Simulation summary

MnTeO2 (R-3m) | r2SCAN+U | density of states at the Fermi energy including spin-orbit interaction: 0.28 per eV per atom
C5H9N3 (P2_1/c) | r2SCAN+rVV10 | Pugh's ratio B/G: 1.67 | longitudinal acoustic velocity: 4.34 km/s | shear sound velocity: 2.50 km/s | mean sound velocity v_m: 2.78 km/s | T_Debye: 426 K | glass limit of κ_lat: 1.4 W m⁻¹ K⁻¹
BaTiOF4 (Pbcm) | r2SCAN shifted to the HSE06 gap | index of refraction for a-polarized light (589 nm): 1.70 | real part of the refractive index for E ∥ b at 589 nm: 1.75 | refractive index along the c axis at 589 nm: 1.82
Ag5ScF8 (C2) | r²SCAN | stiffness matrix element C11: 79.6 GPa | stiffness matrix element C12: 49.3 GPa | stiffness matrix element C13: 45.2 GPa | stiffness matrix element C22: 98.0 GPa | stiffness matrix element C23: 56.8 GPa | stiffness matrix element C33: 72.9 GPa
Sr2NiPd4Ge3 (P-4m2) | r²SCAN | 4d-projected local density of states at the Fermi level per eV per strontium atom: 0.37 | 3d-projected local density of states at the Fermi level per eV per nickel atom: 1.16 | 4d-projected local density of states at the Fermi level per eV per palladium atom: 0.30 | 4s-projected local density of states at the Fermi level per eV per germanium atom: 0.044 | 4p-projected local density of states at the Fermi level per eV per germanium atom: 0.58
Mg4HfIn7 (P-3m1) | r²SCAN | bulk modulus B_0: 54 GPa
La5Sb2As2 (Cmce) | r2SCAN+rVV10 | La 5d orbital occupancy per atom: 2.1 | La 4f orbital occupancy per atom: 0.2 | band center ε_4f − E_F of occupied La states: -1.88 eV | Sb 5s orbital occupancy per atom: 1.5 | band center ε_5s − E_F of occupied Sb states: -9.20 eV | Sb 5p orbital occupancy per atom: 3.7
RbMo3S3 (P6_3/m) | HSE | theoretical band gap E_g: 0.00 eV